Computed values

Formula & Symmetry & Functional & Formation energy per atom [eV/atom] \\
\hline
In3Al2PSb4 & R3m & optB88-vdW & -0.17 \\
YBiO$_{2}$Se & Cmcm & DFT (r2SCAN) & -2.21 \\
Zr$_{2}$AgCd & P4/mmm & AM05 & -0.13 \\
Zr$_{3}$MoW$_{2}$Si$_{3}$ & Amm2 & optB86b-vdW & -0.57 \\